DFT results

r2SCAN run on N2 Na1 Nb1 in R3̄m finished: density = 5.02 g/cm³, cohesive energy = 5.26 eV/atom
r2SCAN+rVV10 run on SmOCl in R-3m finished: density = 5.47 g/cm³, energy above competing phases = 64 meV/atom
r2SCAN+rVV10 run on Ga1 Os2 Ta1 in Fm3̄m finished: density = 17.73 g/cm³, energy above competing phases = -118 meV/atom, cohesive energy = 7.53 eV/atom, states at Fermi level = 0.04 per eV per atom
r2SCAN+rVV10 run on Bi1 Br1 Ca1 O2 in P2₁/m finished: density = 5.80 g/cm³, energy above competing phases = 22 meV/atom, cohesive energy = 4.53 eV/atom